- Si(CH3)3(OH)* on Ru(0001): r2SCAN+rVV10//rev-vdW-DF2 (remark: the same calculation in rev-vdW-DF2 missed its lab check on binding energies) harmonic-oscillator adsorption free energy at 10 Pa, 200 °C 0.13 eV, harmonic-oscillator adsorption free energy at 10 Pa, 300 °C 0.38 eV, harmonic-oscillator adsorption free energy at 10 Pa, 400 °C 0.62 eV
- CH3CCH* on Mo(110): r2SCAN+rVV10//rev-vdW-DF2 (remark: the same calculation in rev-vdW-DF2 missed its lab check on binding energies) harmonic-oscillator adsorption free energy at 10 Pa, 200 °C -3.05 eV, harmonic-oscillator adsorption free energy at 10 Pa, 300 °C -2.78 eV, harmonic-oscillator adsorption free energy at 10 Pa, 400 °C -2.51 eV